{"compound": "ScInN2", "space_group": "C2/m", "system": "+0.75% shear strain between [001] and [010]", "method": "DFT-PBE", "theoretical band gap [eV]": 1.50}
{"compound": "ZrMg2GeO6", "space_group": "R3", "method": "DFT-PBE", "cell volume per atom [Å3/atom]": 10.9}